Computed values

amorphous phase of In-Ga-Zn-O with 3:1:1 cation stoichiometry, Ga atom (neighbours O at 1.82, 1.82 and 1.91 Å; H at 1.56 Å; nearest metal In at 3.01 Å; 1.56 Å from the defect) at an O vacancy holding one H (charge +1; as H on metal; the missing O was bonded to 2 In, 1 Ga and 1 Zn; nearest metals Ga at 1.7 Å, In at 2.2 Å, In at 2.3 Å, Zn at 2.7 Å and Ga at 3.2 Å) by r2SCAN ΔSCF (remark: not checked against measurements; a learned potential made the glass; includes a lasting rearrangement of the glass; without the cell's charged background, about 0.2 eV higher per unit of positive charge) → Ga 2p binding energy relative to the average for gallium in the defect-free film 0.25 eV